At the DFT-PBE level, monoclinic Zr₂TiN₃ in P2/m (remark: doubtful: it includes the strain energy of another functional's geometry) shows an energy relative to the P21/m order of 8.838 meV/atom.

According to r2SCAN+rVV10, 3C-SiC in F4̄3m (remark: doubtful: it includes the strain energy of another functional's geometry) has a formation energy of -0.36 eV/atom. Measurements on it find a formation enthalpy of -65.3 kJ/mol (β, cubic, 298 K).